Calculated properties

## niobium carbide (NbC) [Fm3̄m], interstitial Mo
r²SCAN results
net Bader charge of molybdenum: 0.76 e
μ(Mo): 0.0 μB
trace of the relaxation volume tensor: 25.6 Å^3
closest Mo-C contact: 1.98 Å
closest Mo-Nb contact: 2.22 Å

## pristine Co(0001), Mo atom (in F5Mo; bonded to 5 F, and to Co of the surface) of reacted MoF6 (split into F5Mo (on Co) and F (on Co)), adsorption density 1.19 nm⁻²
r2SCAN on r2SCAN+rVV10 geometries results
remark: other products may be lower
Bader atomic charge q(Mo) in the electronic ground state: 2.18 e
q_Bader(Mo) with the core hole (hole charge included): 1.85 e
spin magnetic moment localised on the molybdenum site in the ground state (GS): -1.18 μB
μ_spin(Mo) with the core hole: -1.85 μB
change in adsorbate Bader electron population from the ground state to the core-hole state (overestimates electron transfer): 1.19

## bare non-crystalline InGaZnO₄, Mo atom (bonded to 2 O and 2 Cl, and to 2 O of the surface) of intact adsorbed MoO2Cl2, adsorption density 0.86 nm⁻²
r2SCAN on r2SCAN+rVV10 geometries results
remark: one small patch, and a learned potential made the glass; partly dissociated, with a bond stretched by over 18%; at best metastable, as a reacted form is lower; less sure, as electrons probably drifted into a level that the hole pulls down
q_Bader(Mo) with the core hole (hole charge included): 2.29 e
change in adsorbate Bader electron population from the ground state to the core-hole state (overestimates electron transfer): 0.53

## OH-terminated m-HfO₂(1̄11) (terminal OH: 2.3 nm⁻², bridging OH: 2.3 nm⁻²), Mo atom (bonded to 2 O and 2 Cl, and to 2 O of the surface) of intact adsorbed MoO2Cl2, adsorption density 0.76 nm⁻²
r2SCAN on r2SCAN+rVV10 geometries results
remark: less sure, as electrons probably drifted into a level that the hole pulls down
q_Bader(Mo) with the core hole (hole charge included): 2.27 e
change in adsorbate Bader electron population from the ground state to the core-hole state (overestimates electron transfer): 0.47